Calculated properties

Calculations on the reaction O-H* + Ta(NMe2)5 → O-Ta(NMe2)4* + HNMe2 (first ligand exchange) on OH-covered a-HfO₂ with 6.7 OH nm⁻² (periodic surface cell, 1.19 nm²) with RPBE//r²SCAN+rVV10 (remark: not checked against measurements; one patch of a glass that a learned potential made) yield a reaction energy from separated reactants to separated products of 0.06 eV, an energy of the separated products relative to the separated reactants, at the best site found of -0.32 eV, a reaction energy from separated reactants to adsorbed products, before desorption of 1.26 eV and an energy of desorption of the gaseous product of -1.20 eV.

With r²SCAN+rVV10, we obtain for the reaction Ru(tmm)(CO)3 → C7H5O3Ru* + H* (by C-H scission; Ru(tmm)(CO)3 = tricarbonyl(trimethylenemethane)ruthenium) at a full inhibitor layer of ethanol (bound by EtOH → C2H5O* + ½ H2; 5.9 per nm²) on pristine Mo(110) (simulation cell cross-section 1.54 nm²) (remark: not checked against measurements; the inhibitors move aside, over an unknown barrier) an adsorbed-product state energy with respect to the isolated reactants of -0.72 eV.

Calculations on the reaction SiH2* → SiH* + H* (decomposition of an adsorbed fragment; the group's H moves to a surface Ge atom that is two bonds from its site) bridging the two atoms of one dimer (Ge and Ge) on otherwise clean Ge(001)-2×1 under −3.0% in-plane strain (periodic surface cell, 2.41 nm²) with rev-vdW-DF2//r²SCAN+rVV10 (remark: not checked against measurements; the surface rearranged as it relaxed) yield a net energy change on reaction, ΔE of 0.47 eV.

Calculations on the reaction Ta(CH3CH(CH2)CH3)(CH3)3Cl* + H* → Ta(CH3)3Cl* + CH3CH(CH3)CH3* on Al-terminated Al3Ta(110) with rev-vdW-DF2 (remark: this method puts whole depositions too far uphill) yield a ΔE of reaction with adsorbates at infinite separation of -1.73 eV.

Calculations on the reaction HCO* → CO* + H* on Si-terminated C54-TiSi2(111) with r²SCAN+rVV10//rev-vdW-DF2 (remark: not checked against measurements) yield a ΔE of reaction with adsorbates at infinite separation of -0.13 eV.

Calculations on the reaction Zr(CH3NCH2)(N(CH3)2)3* → Zr(N(CH3)2)3* + CH3NCH2* on Si-terminated ZrSi2(021) (axes c < a < b) with optB88-vdW//rev-vdW-DF2 (remark: this method puts whole depositions too far uphill) yield a ΔE of reaction with adsorbates at infinite separation of 0.13 eV.

Calculations on the reaction Ru(PhEt)* → Ru(cyclo[C(CH2CH2)CHCHCHCHCH])* + H* on Ru(10-15) (PhEt: ethylbenzene) with r²SCAN+rVV10//rev-vdW-DF2 (remark: this method puts whole depositions too far uphill) yield a ΔE of reaction with adsorbates at infinite separation of -0.36 eV.

With ωB97M-V//r²SCAN+rVV10, we obtain for the reaction O-H* + Ta(NMe2)5 → O-Ta(NMe2)4* + HNMe2 (Ta(NMe2)5 = pentakis(dimethylamido)tantalum) at a full inhibitor layer of bis(dimethylamino)dimethylsilane (bound by SiMe2(NMe2)2 + H* → SiC4H12N* + C2H7N; 0.7 per nm²) on methylated a-SiO₂ (SiOCH model) with 2.8 Si-CH₃ and 1.4 OH per nm² (simulation cell cross-section 1.45 nm²) (remark: not checked against measurements; one patch of a glass that a learned potential made; the slab may have a lower form) an adsorbed-product state energy with respect to the isolated reactants of -1.29 eV and a reaction energy from the separated reactants to the separated products of -0.75 eV.

With optB88-vdW//rev-vdW-DF2, we obtain for Al(CH₃)₂BrCl* → Al(CH₃)BrCl* + CH₃* on Al-terminated Al₃Ti(110) (remark: this method puts whole depositions too far uphill) a ΔE of reaction with adsorbates at infinite separation of -0.22 eV.

With rev-vdW-DF2, we obtain for the reaction CCCC* → 2 C2* on Al/Sc-terminated Al3Sc(111) (remark: not checked against measurements; the surface itself rearranges) a ΔE of reaction with adsorbates at infinite separation of -0.57 eV.

With RPBE//r²SCAN+rVV10, we obtain for the etch step *Sr + *OH + HI(g) → *Sr-I + H2O(g) (HI turning OH into H2O, with its I going to Sr) on hydroxylated tetragonal SrTiO3(001), SrO-ended, with 3.3 OH that bridge two Sr and 3.3 lattice OH per nm² (1.21 nm^2 surface supercell) (remark: not checked against measurements; the surface is metastable, as it has a lower form) a reaction energy from the separated reactants to the separated products of -1.16 eV.

With r²SCAN+rVV10, we obtain for the reaction GeH2* → Ge* + H2(g) (elimination from an adsorbed fragment; the group's H leaves with one of its own H atoms) bridging the two atoms of one dimer (Si and Si) on otherwise H-terminated Si(001)-(2×1) (periodic surface cell, 2.36 nm²) (remark: not checked against measurements) an energy of reaction to the separated products of 1.00 eV.

With optB88-vdW//rev-vdW-DF2, we obtain for SiH₂(CH₃)₂* → SiH(CH₃)₂* + H* on Cu(111) (remark: not checked against measurements) a ΔE of reaction with adsorbates at infinite separation of -0.33 eV.

Calculations on the reaction Co(CH3NC(CH2)NCH3)(Me-amd)* → Co(Me-amd)* + CH3NC(CH2)NCH3* on Si-terminated CoSi2(111) (Me-amd: N,N'-dimethylacetamidinate) with optB88-vdW//rev-vdW-DF2 (remark: this method puts whole depositions too far uphill) yield a ΔE of reaction with adsorbates at infinite separation of -0.52 eV.

With r²SCAN+rVV10//rev-vdW-DF2, we obtain for CH₃(ads) → CH₂(ads) + H(ads) on NiSi(010) (Ni/Si termination, b < a < c) (remark: not checked against measurements) a ΔE of reaction with adsorbates at infinite separation of -0.12 eV.

With optB88-vdW//rev-vdW-DF2, we obtain for cleavage of chlorine from surface-bound SiCl₃OH, with SiCl₂OH and Cl both staying adsorbed, on Mo₃Si(110) terminated by silicon (remark: not checked against measurements) a ΔE of reaction with adsorbates at infinite separation of -0.87 eV.

With rev-vdW-DF2, we obtain for the elementary step cyclo[CH₂CH₂CH₂CH₂CH₂]* ⟶ cyclo[CH₂CH₂CH₂CH₂CH]* + H* on the Ni-terminated (100) facet of δ-Ni₂Si in the cell setting b < a < c (remark: not checked against measurements) a ΔE of reaction with adsorbates at infinite separation of 0.24 eV.

Calculations on the reaction Si-N + NH3 → Si-NH2 + H-N of one molecule with one Si-N bond in Si₄₄N₆₂H₂₆ supercell representing amorphous SiN:H with 20 at% H (at one 1.79 Å bond picked for a low transition state and for a low product, with the attacked Si bonded to 1 H and 3 N, and the leaving N to 1 H and 2 Si at angles of 109° and 136° to the bond) with PBE0-D3(BJ) on r²SCAN+rVV10 geometries (remark: the same calculation in r2SCAN+rVV10 missed its lab check on reaction energies; the glass is a bond-switching model; includes a lasting rearrangement of the glass) yield an energy change on reaction, starting from the free gas and the gas-free glass (negative when favoured) of -1.16 eV.

With ωB97M-V//r²SCAN+rVV10, we obtain for the reaction N-H* + HfCp(NMe2)3 → N-Hf(C5H5)(NMe2)2* + HNMe2 (HfCp(NMe2)3 = (cyclopentadienyl)tris(dimethylamido)hafnium) at a full inhibitor layer of butyltrihydroxysilane (bound by Si(nBu)(OH)3 + NH2* → SiC4H11O3* + NH3; 3.4 per nm²), less one molecule per cell, on amorphous Si₃N₄ with 4.3 NH₂ and 4.3 NH per 100 Å² of surface (simulation cell cross-section 1.16 nm²) (remark: not checked against measurements; its edge-sharing tetrahedra may be unusually reactive; one patch of a glass that a learned potential made; the reference layer relaxed to a lower form; the slab has a lower form) an adsorbed-product state energy with respect to the isolated reactants of 0.74 eV and a reaction energy from the separated reactants to the separated products of 0.54 eV.

With PBE0-D3(BJ) on r²SCAN+rVV10 geometries, we obtain for the reaction Al-N + HCl → Al-Cl + H-N of one molecule with one Al-N bond in amorphous AlN (at one 1.85 Å bond picked for a low transition state, with the attacked Al bonded to 4 N, and the leaving N to 4 Al at angles of 88°, 92° and 113° to the bond) (remark: the same calculation in r2SCAN+rVV10 missed its lab check on reaction energies; a learned potential made the glass; other bonds change too; the search is unsure in glasses with a metal; the molecule falls apart with no barrier; the attacked bond doesn't fully break) an energy change on reaction, starting from the free gas and the gas-free glass (negative when favoured) of -0.92 eV.

Calculations on the reaction cyclo[CCCCHCH]* → CCHCHCC* on Sc/Si-terminated ScSi(010) (axes c < a < b) with rev-vdW-DF2 (remark: not checked against measurements) yield a ΔE of reaction with adsorbates at infinite separation of 0.82 eV.

Calculations on the reaction TaH(Cp)* → TaH* + (Cp)* on Si-terminated TaSi2(10-12) with rev-vdW-DF2 (remark: this method puts whole depositions too far uphill; the surface itself rearranges) yield a ΔE of reaction with adsorbates at infinite separation of 2.36 eV.

Calculations on the reaction O-H* + TiCl4 → O-TiCl3* + HCl (first ligand exchange) on β-Ga₂O₃(010), hydroxylated, terminal OH 5.8 nm⁻², bridging OH 5.8 nm⁻² (periodic surface cell, 1.37 nm²) with RPBE//r²SCAN+rVV10 (remark: not checked against measurements; other bonds change too) yield a reaction energy from separated reactants to separated products of 0.08 eV, a reaction energy from separated reactants to adsorbed products, before desorption of 0.23 eV and an energy of desorption of the gaseous product of -0.14 eV.

With ωB97M-V//r²SCAN+rVV10, we obtain for the ligand transfer F* + TiCl4 → Cl* + TiFCl3, which hands Cl to a top Ga atom (originally bonded to 5 F) on GaF₃(011̄2), fivefold site (2.01 nm^2 surface supercell) (remark: not checked against measurements; the ligand ends on another atom) a reaction energy from the separated reactants to the separated products of -0.50 eV and a ΔE_des of the gaseous product of 0.51 eV.